titanium monocarbide (Fm-3m), zinc diffusion via vacancies, substitutional on the C site, paired with V_C; PBEsol on r²SCAN geometries (remark: not checked against measurements; activation energies built on it missed their lab check); 3D migration barrier 2.81 eV; E_saddle,max (solute hops) − E_min (solute–vacancy pair) 1.65 eV
titanium mononitride (Fm-3m), ruthenium diffusion via vacancies, substitutional on the N site, paired with V_N; DFT-r2SCAN (remark: not checked against measurements; activation energies built on it missed their lab check); 3D migration barrier 2.84 eV; E_saddle,max (solute hops) − E_min (solute–vacancy pair) 0.51 eV
fluorite-type nickel disilicide, vacancy-assisted diffusion of substitutional germanium on silicon sites, path: the lowest for long-range travel; DFT-PBEsol (remark: not checked against measurements); migration energy ΔEm 1.28 eV; activation volume for migration (positive when the barrier increases with pressure) 2.4 Å3; strain derivative of the migration barrier for biaxial strain in the (001) plane (tensile positive), minimum over orientations -33 meV/%; highest slope of migration energy vs. tensile biaxial strain in the (001) plane among hop orientations 8 meV/%; smallest signed change in migration barrier per unit tensile strain over all orientations, uniaxial stress along [100] -17 meV/%; max. dE_m/dε over orientations (uniaxial stress ∥ [100], tensile ε > 0) 7 meV/%
Mo adatom on Al/Mo-terminated A15 Mo3Al(211), unreconstructed surface, lowest-energy termination; DFT-PBEsol (remark: the same calculation in r2SCAN missed its lab check on pure metals' adatoms; this ideal face wouldn't be stable in equilibrium); migration energy along [01-1] 1.45 eV; Arrhenius activation energy for diffusion (formation + migration) in direction [01-1], stoichiometric material at 300 °C 1.96 eV; energy barrier to migration at right angles to [01-1] 1.46 eV; ΔEf + ΔEm for diffusive transport perpendicular to [01-1], stoichiometric crystal at 300 °C 1.97 eV; migration barrier across [01-1] relative to the lowest metastable state on the path 0.76 eV
Os (P63/mmc), Cu migration by the vacancy mechanism, on Os's site, paired with a vacancy of Os; DFT-r2SCAN (remark: not checked against measurements); in-plane migration barrier, (001) plane 2.86 eV; upper bound on the migration barrier for three-dimensional diffusion 2.98 eV; E_saddle,max (solute hops) − E_min (solute–vacancy pair) 1.24 eV; solute–vacancy binding enthalpy at 0 K (positive when the pair is bound) 0.34 eV
diffusion of the W self-interstitial along the coincidence interface of tetragonal WSi2(110) with N-terminated TiN(111), 4:9 coincidence cell, rotation angle 0.2°, TiN strained by 1.2% and 0.4%; RPBE (remark: the same calculation in r2SCAN missed its lab check; an idealized interface); migration energy along [-111] 2.19 eV; activation energy for in-plane migration normal to [-111] 2.19 eV
Ti2AlN (P63/mmc), W migration by the interstitial mechanism; RPBE on r²SCAN geometries (remark: not checked against measurements; a lower, disordered structure isn't counted); in-plane migration barrier, (001) plane 0.37 eV; upper bound on the migration barrier for three-dimensional diffusion 8.02 eV; solution energy at the highest saddle point, relative to bulk W 4.04 eV
β-Si3N4 (P63/m), Fe migration by the interstitial mechanism, path: the lowest for long-range travel along one line, charge 0; DFT-PBEsol (remark: not checked against measurements); migration energy ΔEm 0.30 eV; activation volume for migration (positive when the barrier increases with pressure) 2.0 Å3
Al3Zr (Pm-3m), Zr on Al's site paired with one Al vacancy; DFT-PBEsol (remark: the same calculation in r2SCAN missed its lab check on diffusion in compounds); migration energy ΔEm 0.93 eV; diffusion activation energy Q, E_f + Em, stoichiometric composition at 300 °C 2.55 eV
Ta4N5 (I4/m), interstitial copper (Cu_i) diffusion; PBEsol on r²SCAN geometries (remark: not checked against measurements; a lower path may be missing); migration energy along [001] 4.69 eV; upper bound on the migration barrier for three-dimensional diffusion 5.05 eV; solution energy at the highest saddle point, relative to bulk Cu 7.10 eV
wolfram (Im-3m), tungsten vacancy diffusion, self-diffusion; DFT-r2SCAN (remark: not checked against measurements); 3D migration barrier 1.90 eV
Ta2N (P-31m), W migration by the interstitial mechanism; HSE06 on r²SCAN geometries (remark: not checked against measurements; a lower, disordered structure isn't counted; a hybrid on so coarse a k-mesh is unreliable in a metal); in-plane migration barrier, (001) plane 1.14 eV
BN (F-43m), Zr migration by the interstitial mechanism, path: the lowest for long-range travel, charge +2; DFT-HSE06 (remark: not checked against measurements); migration energy ΔEm 3.70 eV; activation volume for migration (positive when the barrier increases with pressure) -2.0 Å3; strain derivative of the migration barrier for biaxial strain in the (001) plane (tensile positive), minimum over orientations -43 meV/%; highest slope of migration energy vs. tensile biaxial strain in the (001) plane among hop orientations 173 meV/%; smallest signed change in migration barrier per unit tensile strain over all orientations, uniaxial stress along [110] -109 meV/%; max. dE_m/dε over orientations (uniaxial stress ∥ [110], tensile ε > 0) 112 meV/%
pentatitanium trisilicide (P6_3/mcm), ruthenium diffusion via vacancies, substitutional on the Ti site, paired with V_Ti; RPBE on r²SCAN geometries (remark: not checked against measurements; activation energies built on it missed their lab check); migration energy along [001] 2.77 eV; upper bound on the migration barrier for three-dimensional diffusion 3.39 eV; E_saddle,max (solute hops) − E_min (solute–vacancy pair) 2.58 eV
Ir self-interstitial diffusion along the Σ5(310)[001] symmetric tilt grain boundary of CsCl-type IrAl; DFT-r2SCAN (remark: not checked against measurements); migration energy along [001] 2.30 eV
osmium monosilicide (Pm-3m), vacant osmium site (Va_Os); DFT-r2SCAN (remark: this method missed its lab check on diffusion in compounds; uses lower magnetic states in which it wasn't relaxed); migration energy ΔEm 4.76 eV; diffusion activation energy Q, E_f + Em, stoichiometric composition at 300 °C 5.64 eV
nickel monosilicide (Pnma), interstitial molybdenum (Mo_i) diffusion, lattice constants ordered as b < a < c; PBEsol on r²SCAN geometries (remark: not checked against measurements); migration energy along [010] 2.99 eV; in-plane migration barrier, (001) plane 3.14 eV; upper bound on the migration barrier for three-dimensional diffusion 3.53 eV; solution energy at the highest saddle point, relative to bulk Mo 5.18 eV; ΔE (true interstitial − most stable form, on a host atom's site) 2.24 eV; diffusion barrier between interstitial sites, excluding paths that rest on a host atom's site 1.12 eV
the Si adatom on Hf/Si-terminated FeB-type HfSi(110), ideal cut; DFT-r2SCAN (remark: this method missed its lab check on pure metals' adatoms; another, rearranged cut of this plane is lower; this ideal face wouldn't be stable in equilibrium); migration energy along [001] 1.43 eV; energy barrier to migration at right angles to [001] 1.66 eV
C54 titanium disilicide, vacancy-assisted diffusion of substitutional palladium on titanium sites, path: the lowest for long-range travel; DFT-r2SCAN (remark: not checked against measurements); migration energy ΔEm 4.36 eV
fcc copper, vacancy-assisted diffusion of substitutional tungsten on copper sites, path: the lowest for long-range travel; DFT-PBEsol; migration energy ΔEm 1.15 eV
zinc-blende Si0.5Ge0.5, interstitial hafnium (Hf_i) diffusion, an ordered alloy, path: the lowest for long-range travel, charge +1; DFT-r2SCAN (remark: a change of spin could lower the barrier; not checked against measurements); migration energy ΔEm 2.14 eV; activation volume for migration (positive when the barrier increases with pressure) 11.9 Å3; biaxial strain sensitivity of the activation energy for migration, (001) plane, tension positive -81 meV/%; smallest signed change in migration barrier per unit tensile strain over all orientations, uniaxial stress along [110] -66 meV/%; max. dE_m/dε over orientations (uniaxial stress ∥ [110], tensile ε > 0) -12 meV/%
rhombohedral perovskite lanthanum aluminum oxide, interstitial hydrogen (H_i) diffusion, path: the lowest for long-range travel within one plane, charge -1; DFT-HSE06 (remark: not checked against measurements); migration energy ΔEm 1.01 eV
adsorbed zirconium atom on the Si/Zr-terminated (001) facet of ZrSi2 in the C49 structure, surface reconstruction not considered; RPBE (remark: the same calculation in r2SCAN missed its lab check on pure metals' adatoms; its lowest form is Zr on Si's site plus Si adatom; a lower path may exist; uses lower magnetic states in which it wasn't relaxed; this ideal face wouldn't be stable in equilibrium); migration energy along [100] 1.11 eV; Arrhenius activation energy for diffusion (formation + migration) in direction [100], stoichiometric material at 300 °C 3.02 eV; migration energy in the [100] direction referenced to the lowest metastable state on the path 1.05 eV; saddle-point energy for hopping along [100], referenced to the unreconstructed defect 1.05 eV; energy barrier to migration at right angles to [100] 3.05 eV; ΔEf + ΔEm for diffusive transport perpendicular to [100], stoichiometric crystal at 300 °C 4.96 eV
the Si vacancy on Si-terminated ThSi2-type LaSi2(112), ideal cut, lowest-energy termination; RPBE (remark: the same calculation in r2SCAN missed its lab check on pure metals' adatoms; this ideal face wouldn't be stable in equilibrium); energy barrier to migration at right angles to [-110] 1.14 eV; ΔEf + ΔEm for diffusive transport perpendicular to [-110], stoichiometric crystal at 300 °C 2.00 eV